Calculated properties

Within HISS, interstitial H near the pseudomorphic Al0.25Ga0.75N/GaN(0001) interface (0.1 Å into the Al0.25Ga0.75N from interface 2, the N face, (000-1), of GaN against Al0.25Ga0.75N, bonded to 1 Ga + 1 N at charge +1, bonded to 1 Al + 2 Ga at charge -1) (remark: one site in one model; its depth differs with its charge; the same calculation in HSE06 missed its lab check) is found to have a spacing of the (q/q−1) and (q+1/q) charge transition levels, U_eff = ε(q/q−1) − ε(q+1/q), at q = 0 of -1.92 eV. the +2 charge state of the peroxide created when holes self-trap in amorphous 1:3:6 In-Ga-Zn oxide (on atoms within a few Å of an O site at the VBM, initially bonded to Ga (1.86 Å), Zn (1.92 Å) and In (2.11 Å)) was studied in HSE06 (remark: a learned potential made the glass; not checked against measurements, and a related check on crystals missed; a single hole may be bound too weakly; one site in one model; a lower form of another sort isn't counted), where its effective electron–electron correlation energy U equals -0.30 eV. O at an interstitial site in amorphous Ga-Zn oxide (Ga:Zn = 1:1 at. ratio) (peroxide when q = 0, with d(O–Zn) = 1.96, 1.98 Å for one O, d(O–Ga) = 1.91 Å and d(O–Zn) = 2.17 Å for the other) was studied in HISS (remark: a learned potential made the glass; not checked against measurements, and a related check on crystals missed; a single hole may be bound too weakly; one site in one model), where its effective electron–electron correlation energy U equals -0.82 eV. Within DD-PBE0, an O2 molecule at an interstitial site in amorphous InGaZnO with an In:Ga:Zn ratio of 4:1:1 (void-adjacent site whose q = 0 configuration is triplet O2 bound end-on to In, O–In = 2.48 Å, distal O not metal-bound) (remark: a learned potential made the glass; not checked against measurements, and a related check on crystals missed; one site in one model; includes a lasting rearrangement of the glass) is found to have an effective electron–electron correlation energy U of 0.36 eV. interstitial O in amorphous InGaZnO4 of low density (5.24 g/cm³) (at a site where it rests at charge 0 as a peroxide ion, with O bonded to Ga at 1.87 Å, Zn at 2.11 Å, and O bonded to Ga at 1.91 Å, In at 2.54 Å) was studied in r2SCAN (remark: a learned potential made the glass; not checked against measurements, and a related check on crystals missed; a single hole may be bound too weakly; one site in one model; a lower form of another sort isn't counted; the holes would rather be in the valence band), where its effective electron–electron correlation energy U equals -0.88 eV. a threefold-coordinated N with a dangling bond (bonded to three Al) near the Al2O3/Al0.25Ga0.75N(0001) interface (depth 1.3 Å in the Al0.25Ga0.75N, N-polar (000-1) face against Al2O3, interface 2) was studied in TASK (remark: one site in one model; the same calculation in HSE06 failed its lab check on Si and SiC), where its spacing of the (q/q−1) and (q+1/q) charge transition levels, U_eff = ε(q/q−1) − ε(q+1/q), at q = 0 equals 0.85 eV. Within HISS, O vacancy in the vicinity of the a-Al2O3/a-HfO2 interface (interface 2, depth 0.5 Å into a-HfO2, CN(Al) = 1, CN(Hf) = 3) (remark: one site in one model; not converged with the cell's size; the same calculation in HSE06 missed its lab check) is found to have a spacing of the (q/q−1) and (q+1/q) charge transition levels, U_eff = ε(q/q−1) − ε(q+1/q), at q = -1 of -1.04 eV. Within HSE06, interstitial-type O defect near the boundary of non-crystalline HfO2 on non-crystalline InGaZn4O7 (host a-HfO2, depth from interface 1: 1.2 Å, bonded neighbors: 2 O at q = +2, 2 Hf and 1 Zn at q = -2) (remark: one site in one model; the defect moves or rebonds away from this site; this method missed its lab check) is found to have a spacing of the (q/q−1) and (q+1/q) charge transition levels, U_eff = ε(q/q−1) − ε(q+1/q), at q = 0 of 1.79 eV. N_O in amorphous In-Ga-Zn-O (In:Ga:Zn = 3:2:1) (where the host O had one 2.01 Å bond to Zn and two bonds to In of 2.04 and 2.10 Å) was studied in r2SCAN (remark: a learned potential made the glass; not checked against measurements, and a related check on crystals missed; a single hole may be bound too weakly; one site in one model), where its effective electron–electron correlation energy U equals -0.09 eV. self-localized holes in the peroxide configuration (q = +2) in an amorphous In-Ga-O network with 1 In to every 5 Ga (on atoms within a few angstroms of one oxygen site at the valence band top, originally bonded to gallium at 1.81 and 1.98 Å and indium at 2.07 Å) was studied in HISS (remark: a learned potential made the glass; not checked against measurements, and a related check on crystals missed; a single hole may be bound too weakly; one site in one model), where its effective electron–electron correlation energy U equals -0.43 eV. Within HSE06, an interstitial O2 molecule in amorphous In-Ga-Zn oxide (In:Ga:Zn = 1:1:4) (at a site beside a void where it rests at charge 0 as a triplet O2 molecule, with O bonded to no metal, and O bonded to no metal) (remark: a learned potential made the glass; not checked against measurements, and a related check on crystals missed; one site in one model) is found to have an effective electron–electron correlation energy U of 0.52 eV. self-localized holes in the peroxide configuration (q = +2) in an amorphous In-Ga-O network with 2 In to every 1 Ga (on atoms within a few angstroms of one oxygen site at the valence band top, originally bonded to gallium at 1.86 and 1.87 Å and indium at 2.15 Å) was studied in HSE06 (relaxed in HSE06) (remark: a learned potential made the glass; not checked against measurements, and a related check on crystals missed; one site in one model; includes a lasting rearrangement of the glass), where its effective electron–electron correlation energy U equals -0.84 eV.